1. Fe2TmSi2 in I4/mmm: r2SCAN (remark: 4f moments left out) maximum local moment m_max 2.56 Bohr magnetons, magnetization 0.76 T, Fermi-level spin polarization magnitude 7 %, energy advantage of parallel spin alignment over the best alternative arrangement 40 meV per magnetic atom
2. Al2CuSe4 in I-4: r2SCAN+rVV10 maximum local moment m_max 0.28 Bohr magnetons, magnetization 0.07 T, Fermi-level spin polarization magnitude 65 %, energy advantage of parallel spin alignment over the best alternative arrangement 11 meV per magnetic atom
3. Cr23C6-type Fe23B6 in Fm-3m: r2SCAN maximum local moment m_max 3.08 Bohr magnetons, magnetization 2.21 T, Fermi-level spin polarization magnitude 37 %, energy advantage of parallel spin alignment over the best alternative arrangement 51 meV per magnetic atom [expt.: saturation magnetisation 1.696 T]
4. Mg30CrVO32 in P4/mmm: r2SCAN+U (remark: the magnetic order is undecided) maximum local moment m_max 3.17 Bohr magnetons, magnetization 0.02 T, energy advantage of parallel spin alignment over the best alternative arrangement -2 meV per magnetic atom
5. Ba3Ti3O8 in Cmcm: r2SCAN maximum local moment m_max 0.47 Bohr magnetons, magnetization 0.11 T, Fermi-level spin polarization magnitude 81 %
6. VDy2O5 in Pnma: r2SCAN+U (remark: 4f moments left out) maximum local moment m_max 0.72 Bohr magnetons, magnetization 0.00 T, energy advantage of parallel spin alignment over the best alternative arrangement -4 meV per magnetic atom
7. CoP2O6 in C2/c: r2SCAN+U (remark: the magnetic order is undecided) maximum local moment m_max 2.64 Bohr magnetons, magnetization 0.16 T, energy advantage of parallel spin alignment over the best alternative arrangement -1 meV per magnetic atom
8. MgPd7Au4 in P4/mmm: r2SCAN (remark: the magnetic order is undecided) maximum local moment m_max 0.09 Bohr magnetons, magnetization 0.02 T, Fermi-level spin polarization magnitude 7 %, energy advantage of parallel spin alignment over the best alternative arrangement 0.0 meV per magnetic atom